Simulation summary

Bi2Ga3InP2 [Amm2] / r2SCAN+D4 (remark: doubtful: it includes the strain energy of another functional's geometry) / formation energy per atom -0.10 eV per atom
CoNiPt [Imm2] / OFR2 / formation energy per atom -0.07 eV per atom
CsSnI3 (cesium tin iodide) [I4/mcm] / DFT-r2SCAN / formation energy per atom -1.21 eV per atom
CdHgMgMnO4 [Cm] / DFT-HSE06 (remark: not the ground state; doubtful: it includes the strain energy of another functional's geometry) / formation energy per atom -1.40 eV per atom
CdPb3S2Se2 [R-3m] / DFT-r2SCAN / formation energy per atom -0.67 eV per atom
ZrTiGe [P-62m] / PET-OMat-S (machine-learned potential) / formation energy per atom -0.75 eV per atom
Ru2WZn [P4/mmm] / optB86b-vdW / formation energy per atom -0.07 eV per atom
Ag2Ga2La [I4/mmm] / PET-OMat-S (machine-learned potential) / formation energy per atom -0.42 eV per atom